diamond cubic Si (Fd-3m), Ga on Si's site next to interstitial Fe, charge 0, spin 3/2, about C3v symmetry, nucleus: Si with 4 Si at 2.34 to 2.36 Å, 4.79 Å from the atom with the most spin, mean of 3 alike by HSE06 hybrid DFT -> atomic spin population (Voronoi partitioning) 0.001 electrons, l = 0 projected spin population in the atom's PAW sphere -0.001 electrons, Nd↑ − Nd↓ in the atom's PAW sphere 0.001 electrons